## HfSiC2 (P3m1), neutral Hf vacancy (site 3 of 3), 36-atom cell
LDA results
theoretical widest DOS gap near the Fermi level EF: 0.493 eV
theoretical occupied-unoccupied gap: 0.000 eV

## cubic ordered RbCd0.5Hg0.5F3 (Fm-3m)
WC results
enthalpy of formation: -2.18 eV/atom

## tetragonal Zr2N (P4_2/mnm), (001) facet, 4.9 Å thick
r²SCAN results
average DOS within approximately ±0.2 eV of the Fermi level: 0.913 states/eV per atom

## orthorhombic ordered Ta0.5Nb0.5P (Imm2), neutral Ta vacancy defect (Vac_Ta), 36-atom cell, chemical potentials of the pure elements
PET-OMat-S (machine-learned potential) results
ΔEf: 3.59 eV